{"formula": "GaYN2", "sg": "P3m1", "xc": "HSE06", "computed minimum direct band gap [eV]": 2.162}
{"formula": "Hf2TiO6", "sg": "#71", "xc": "PBE", "computed minimum direct band gap [eV]": 1.687}
{"formula": "B2 CoHf", "sg": "#221", "xc": "MACE-MPA-0 (machine-learned potential)", "remark": "not the ground state; without LO-TO splitting", "highest optical phonon frequency at Γ [cm^-1]": 132}
{"formula": "LiMg14Hf", "sg": "#38", "xc": "r2SCAN", "computed band gap [eV]": 0.00}